Computed values

Calculations on Cu7 Ni3 (space group C2/m, monoclinic) with DFT (r2SCAN) yield a shortest bond length from Ni to its first coordination sphere of 2.475 Å and a longest Ni bond length in the first coordination shell of 2.524 Å.
Calculations on Cr5 Ni1 Te8 (space group P2/m, monoclinic) with DFT (PBEsol) yield a shortest bond length from Ni to its first coordination sphere of 2.645 Å and a longest Ni bond length in the first coordination shell of 2.939 Å.